Simulation summary

Q: What does LDA+U give for HfCu2Rb2S4 in #21?
A: The volume is 22 Å³ per atom.

Q: What does DFT (PBEsol) give for Rb2SCl6 in #225?
A: The volume is 27 Å³ per atom.

Task: estimate the HSE03 result for L11 PdPt in #166.
Answer: computed band gap 0.0 eV

Task: estimate the PET-OMat-S+D3(BJ) (machine-learned potential) result for P2Se in P21/m.
Answer: volume 20 Å³ per atom